Computed values

Crystal  Symmetry  System  Functional  Remark  Result
amorphous Ga-Zn mixed oxide with a molar Ga-to-Zn ratio of 5:1  -  Ga atom (with a share of the trapped electrons; neighbours O at 1.88, 1.95, 2.03 and 2.09 Å; nearest metal Ga at 2.41 Å; 2.56 Å from the defect) at interstitial H (charge -1; as a hydroxyl; nearest metals Ga at 2.4 Å, Ga at 2.6 Å, Ga at 2.7 Å, Zn at 3.0 Å and Ga at 3.2 Å)  HSE06 ΔSCF on r2SCAN geometries  not checked against measurements; a learned potential made the glass; metals trap two of the electrons; without the cell's charged background, about 0.2 eV higher per unit of positive charge  core-level Ga 2p binding-energy shift (relative to its element's mean in the defect-free film) -0.63 eV
As vacancy near the pseudomorphic In0.5Ga0.5P/GaAs(001) interface  -  2.1 Å deep in GaAs, measured from interface 1, 4-fold coordinated by Ga  TASK  one site in one model; the defect moves or rebonds away from this site; includes a wider rearrangement of the stack; not converged with the cell's size; the same calculation in HSE06 missed its lab check  effective correlation energy U (charge -2) -0.67 eV
amorphous In-Zn oxide (In:Zn = 5:1)  -  In atom (neighbours O at 2.12, 2.14, 2.16, 2.17, 2.19 and 2.28 Å; nearest metal In at 3.13 Å; 2.7 Å from the defect) at interstitial H (charge +1; as a hydroxyl; nearest metals In at 2.6 Å, In at 2.7 Å, In at 2.7 Å, In at 2.8 Å and In at 2.8 Å)  r²SCAN  such values missed their lab check, which had only other elements; a learned potential made the glass  quadrupole coupling C_Q of ¹¹⁵In -110 MHz; field-gradient asymmetry η 0.79
argutite (GeO2)  -  cadmium-on-germanium substitution, lowest-energy configuration for each charge state  HSE  the supercell may bias an open shell's anisotropy; not checked against measurements  transition level above the valence band top at a hydrostatic volume change of -1.5% (-1/-2) 1.515 eV; transition level above the valence band top at a hydrostatic volume change of +1.5% (-1/-2) 1.398 eV; transition level above the valence band top at -2% biaxial strain in the (001) plane (-1/-2) 1.497 eV; transition level above the valence band top at +2% biaxial strain in the (001) plane (-1/-2) 1.434 eV; transition level above the valence band top at -1% strain under uniaxial stress along [100] (-1/-2) 1.467 eV; transition level above the valence band top at +1% strain under uniaxial stress along [100] (-1/-2) 1.458 eV
GaN  -  iron-on-gallium substitution paired with a germanium-on-gallium substitution, lowest-energy configuration for each charge state  HSE  not checked against measurements  relaxation volume (charge 0) 1.5 Å³; slope of the formation energy with tensile biaxial strain in the (001) plane (charge 0) -37 meV/%; slope of the formation energy with tensile strain under uniaxial stress along [100] (charge 0, minimum over orientations) -23 meV/%; slope of the formation energy with tensile strain under uniaxial stress along [100] (charge 0, maximum over orientations) -2 meV/%
SiH2Cl2* → SiHCl2* + H* on F-precovered, Si-terminated tetragonal WSi2(112) (14.5 F/nm²)  -  slab area 1.24 × 10⁻¹⁴ cm² per cell  rev-vdW-DF2  this method missed its lab check on clean surfaces' barriers; the surface itself rearranges; the layer rearranges into a lower form than its reference; the layer has a lower arrangement that the search missed; counts from the reactant's rearranged layer; may include a further rebuilding of the surface  activation barrier from the adsorbed reactant 1.35 eV
clean (100) facet of TiN  -  ordered monolayer of the alcohol C18H38O (R-OH → RO* + ½ H2, R = octadecyl), areal density 3.74 nm⁻², 1-molecule supercell  rev-vdW-DF2  -  number of gauche bonds in the tails 0 per cell; mean number of bonds to the surface 1 per molecule; bond length from the molecule's O to the surface's Ti 1.84 Å
Mo(PhEt)2 adsorbed on Mo(111)  -  PhEt: ethylbenzene  rev-vdW-DF2  an adsorbate's ring lies on the surface, and has nearly left its metal; some starts fell apart, so it may be short-lived  net Bader charge on the adsorbate -1.20 e; work function change on adsorption (one adsorbate per 1.55 nm²) -0.78 eV
amorphous In-Ga mixed oxide with a molar In-to-Ga ratio of 1:5  -  Ga atom (with a share of the trapped electrons; neighbours O at 1.89, 1.95 and 1.97 Å; nearest metal Ga at 2.52 Å; 1.97 Å from the defect) at an O vacancy holding one H (charge -1; as H on metal; the missing O was bonded to 1 In and 2 Ga; nearest metals Ga at 1.3 Å, Ga at 2.0 Å, In at 2.2 Å, Ga at 3.5 Å and Ga at 3.6 Å)  HSE06 ΔSCF on r2SCAN geometries  not checked against measurements; a learned potential made the glass; metals trap two of the electrons, and in HSE06 such forms are almost never as stable as charge +1; without the cell's charged background, about 0.2 eV higher per unit of positive charge  core-level Ga 2p binding-energy shift (relative to its element's mean in the defect-free film) -1.24 eV
fluorine-modified reconstructed m-HfO2(001), with O replaced by 2 F (2.8 per 100 Å²)  -  recoil ejection of Hf from the surface, kick along the outward normal to the Hf atom, which has 4 Hf-O and 2 Hf-F bonds to the surface and lies 1.21 Å below the highest atom, 1.06 nm² cell at 0 K, one trajectory after a recoil of 17.24 eV, the departing fragment being the kicked atoms with any ligands that hung on them, less any that have broken away  r2SCAN molecular dynamics  -  kinetic energy of the departing fragment along the normal (at 145.09 fs) 1.04 eV; kinetic energy of the departing fragment along the normal (at 188.08 fs) 1.30 eV
rutile TiO2  P42/mnm  Hg on Ti's site, net spin 1 μB at charge -1 and 0 μB at charge -2  r2SCAN + one-dimensional multiphonon theory with HSE06 coupling  one charge is never the lowest (negative U); depends on the cell's size; such values missed their lab check badly, and real capture can be far faster  direct multiphonon capture cross-section at 300 K (electron capture at charge -1) 2.4e-20 cm²
bare a-Al2O3 slab  -  ligand transfer O* + NbCl5 → O-NbCl4* + Cl*, which hands Cl to a top Al atom (originally bonded to 3 O), periodic surface cell, 1.11 nm² in area  HSE06-D3(BJ)//r2SCAN+rVV10  not checked against measurements; one patch of a glass that a learned potential made  reaction energy (from the separated reactants to the product) -2.55 eV
monolayer MoTe2 with an adsorbed Mg_3 cluster  -  most stable structure located, not reacted with the substrate  GGA-PBEsol  the same calculation in r2SCAN+rVV10 missed its lab check  binding energy per atom against isolated adatoms (positive if bound) 0.37 eV; energy to detach one atom as an isolated adatom 0.73 eV; energy per atom relative to the bulk metal 0.96 eV; binding energy per atom against free atoms (positive if bound) 0.76 eV
MgO  -  boron-on-magnesium substitution paired with a lithium-on-magnesium substitution, charge 0, Cs symmetry, atom: the defect's Li, with 6 O and 1 B as neighbours  r²SCAN  -  on-site force constant (stiffest axis, with all other atoms held) 5.44 eV/Å²; on-site force constant (middle axis, with all other atoms held) 4.74 eV/Å²; on-site force constant (softest axis, with all other atoms held) 2.93 eV/Å²
H2O(ads) → OH(ads) + H(ads) on Ru(10-15) with 0.6 nm⁻² of preadsorbed para-cymene  -  1.69 nm² cell, cymene: p-cymene  RPBE//rev-vdW-DF2  the search may have missed a lower arrangement of the layer; the clean surface's cell may differ in width  energy of the transition state less that on the clean surface, both relative to the gas 0.34 eV
amorphous multicomponent oxide with In, Ga and Zn cations in a mole ratio of 3:2:1  -  Ga atom (bonded to 5 O at 1.85 to 2.07 Å), no defects, quench #5  HSE06 on r2SCAN geometries  such values missed their lab check; a learned potential made the glass  quadrupole coupling C_Q of ⁷¹Ga 20.8 MHz
hafnon (HfSiO4)  -  silicon-on-hafnium antisite defect, total magnetic moment 2 μB for q = +2 and 1 μB for q = +1  HISS  the same atoms are lower as another defect; such values missed their lab check  relaxation energy (charge +2, from the geometry of charge +1) 1.21 eV; Huang Rhys factor (charge +2, from the geometry of charge +1) 31; effective phonon energy (charge +2, along the +2/+1 configuration coordinate) 33 meV; relaxation energy (charge +1, from the geometry of charge +2) 1.52 eV; Huang Rhys factor (charge +1, from the geometry of charge +2) 35; effective phonon energy (charge +1, along the +2/+1 configuration coordinate) 38 meV
TaP  I41md  free-standing 1.14 nm thick (001) film, 8 atomic layers, unlike faces with the top one Ta-terminated, with 9 N atoms/nm² adsorbed in an ordered layer on the top face, 300 K, current along the more conductive in-plane <100> axis  RPBE on rescaled r2SCAN geometries  not checked against measurements  ballistic conductance per width (Fermi level shifted by -0.2 eV) 8.08 G₀/nm; ballistic conductance per width (Fermi level shifted by -0.1 eV) 7.46 G₀/nm; ballistic conductance per width (Fermi level shifted by +0.1 eV) 4.27 G₀/nm; ballistic conductance per width (Fermi level shifted by +0.2 eV) 3.60 G₀/nm
intermediate of the gas-phase ligand exchange Ni(acac)2 + SiH3N(CH3)2 → Ni(N(CH3)2)(acac) + SiH3OC(CH3)(CHC(CH3)(O))  -  triplet, with both the old and the new bonds; acac: acetylacetonate  ωB97X-D3(BJ)  -  Ni-O distance (bond that the reaction breaks) 2.17 Å; Ni-O Mayer bond order (bond that the reaction breaks) 0.17; Si-N distance (bond that the reaction breaks) 1.86 Å; Si-N Mayer bond order (bond that the reaction breaks) 0.68; Ni-N distance (bond that the reaction forms) 2.03 Å; Ni-N Mayer bond order (bond that the reaction forms) 0.46
bare Ni(111)  -  ordered monolayer of the thiol C18H38S (R-SH → RS* + ½ H2, R = octadecyl), 3.85 molecules per nm², 1 per cell  rev-vdW-DF2  this kind of calculation missed its lab check; such changes were mostly too negative  change in work function on coating -1.82 eV
diffusion of the interstitial H along the Σ7 (321)[-111] symmetric tilt grain boundary in CsCl-type RuAl  -  -  GGA-PBEsol  not checked against measurements  migration barrier (along [-111]) 0.44 eV; migration barrier (along [1-45]) 0.62 eV; migration barrier in the easiest direction minus the bulk's 0.25 eV; migration barrier in the easiest direction minus the bulk's, plus the segregation energy -0.18 eV
Ge(110) terminated with one F per outermost Ge atom  -  etch step (*Ge)GeF3 + Br(g) → *Ge• + GeBrF3(g) (Br• breaking the last Ge-Ge back bond; once the site has reacted with 2 F2), periodic surface cell, 1.36 nm² in area  transition-state theory on HSE06-D3(BJ)//r2SCAN+rVV10 with a ωB97M-V cluster correction  r2SCAN+rVV10 missed its lab check on barriers; semilocal DFT tends to lower or remove radicals' barriers  log10 of the rate constant of crossing the barrier in s⁻¹ (from the adsorbed state, 25 °C) 5.5; log10 of the rate constant of crossing the barrier in s⁻¹ (from the adsorbed state, 250 °C) 8.4
the reaction Nb(CH3)3Cl2* → Nb(CH2)(CH3)2Cl2* + H* on Si-terminated NbSi2(10-12) precovered with 5.2 I per nm²  -  1.53 nm² cell  harmonic transition-state theory on rev-vdW-DF2  this method missed its lab check on clean surfaces' barriers; may be too fast, as any rise to the separated fragments isn't counted  log10 of the forward rate constant in s⁻¹ (200 °C) -1.2; log10 of the forward rate constant in s⁻¹ (300 °C) 1.0; log10 of the forward rate constant in s⁻¹ (400 °C) 2.5; log10 of the reaction probability per collision from the gas (300 °C, if the layer doesn't block it) -10.4
BPSG oxide with atomic ratios B/Si = 3/14 and P/Si = 2/14 (simulation cell Si28B6P4O75)  -  reaction P=O + HCl → P(Cl)-OH of one molecule with one P=O bond, reaction at the bond whose TS lies lowest of those examined  r2SCAN+rVV10  barely checked against measurements; the glass is a bond-switching model; probably about 0.2 eV too low, to judge by coupled cluster on molecules; the molecule may have easier ways to react  activation barrier (from the molecule's lowest state beside the bond) 0.99 eV